DFT results

amorphous SiO2 with 4.1 OH per nm², bis(tert-butylimido)bis(dimethylamido)molybdenum adsorbed on a full inhibitor layer of trimethoxy(propyl)silane (bound by Si(nPr)(OMe)3 + H* → SiC5H13O2* + CH4O; 2.8 per nm²), 1.45 nm² cell, gas at 10 Pa; transition-state theory on r2SCAN+rVV10 (remark: not checked against measurements; one patch of a glass that a learned potential made; the slab has a lower form; with estimated vibrations); log10 of the equilibrium fractional coverage by the intact molecule, ignoring reactions (250 °C) -8.8
W (110), bare, bis(ethylbenzene)molybdenum adsorbed on a full inhibitor layer of pyridine (bound by pyridine → C5H4N* + ½ H2; 4.7 per nm²), less one molecule per cell,, in-plane cell area 1.48 nm², pressure of the gas 10 Pa; transition-state theory on r2SCAN+rVV10 (remark: not checked against measurements; a structure isn't fully relaxed; with estimated vibrations); log10 of the equilibrium fractional coverage by the intact molecule, ignoring reactions (250 °C) -2.1
amorphous Si3N4 with 4.3 NH2 and 4.3 NH per nm², Hf(NO3)4 adsorbed on a full inhibitor layer of acetylacetone (enol) (bound by Hacac + NH2* → C5H7O2* + NH3; 3.4 per nm²), less one molecule per cell,, 1.16 nm² cell, gas at 10 Pa; transition-state theory on rev-vdW-DF2//r2SCAN+rVV10 (remark: not checked against measurements; one patch of a glass that a learned potential made; the slab has a lower form; with estimated vibrations); log10 of the equilibrium fractional coverage by the intact molecule, ignoring reactions (250 °C) -2.7
Ru (0001), bare, tetrakis(dimethylamido)hafnium adsorbed on a full inhibitor layer of hexanethiol (bound by HexSH → C6H13S* + ½ H2; 5.7 per nm²), in-plane cell area 1.57 nm², pressure of the gas 10 Pa; transition-state theory on optB88-vdW//r2SCAN+rVV10 (remark: not checked against measurements; with estimated vibrations); log10 of the equilibrium fractional coverage by the intact molecule, ignoring reactions (250 °C) -9.6
a-HfO2 (6.7 OH/nm²), tetrakis(ethylmethylamido)hafnium adsorbed on a full inhibitor layer of (dimethylamino)trimethylsilane (bound by SiMe3(NMe2) + H* → SiC3H9* + C2H7N; 2.5 per nm²), less one molecule per cell,, in-plane cell area 1.19 nm², pressure of the gas 10 Pa; transition-state theory on rev-vdW-DF2//r2SCAN+rVV10 (remark: not checked against measurements; crowded by its periodic images; one patch of a glass that a learned potential made; with estimated vibrations); log10 of the equilibrium fractional coverage by the intact molecule, ignoring reactions (250 °C) -7.6